Calculated properties

Q: What does r²SCAN+U give for HfMoO4 (C2/m)?
A: The quadrupole coupling size (Mo) is 5.20 MHz and the highest NQR line (Mo) is 1.54 MHz.